Simulation summary

formula	case	method	remark	log10 of the rate constant of the reaction from the adsorbed state in s⁻¹ (250 °C)
methylated amorphous SiO2 (a model of SiOCH), with 2.8 Si-CH3 and 1.4 OH per nm²	reaction [C2H3O2]* + CoCp2 → C5H5* + [C2H3O2]Co(C5H5) (CoCp2 = bis(cyclopentadienyl)cobalt) at a full inhibitor layer of acetic acid (bound by AcOH + OH* → C2H3O2* + H2O; 0.7 per nm²), 1.45 nm² cell, gas at 10 Pa	transition-state theory on HSE06-D3(BJ)//r2SCAN+rVV10	not checked against measurements; a higher saddle may lie on the way; from a constrained structure, not a true saddle; its electronic state is in doubt; one patch of a glass that a learned potential made; the slab may have a lower form; with estimated vibrations	-9.1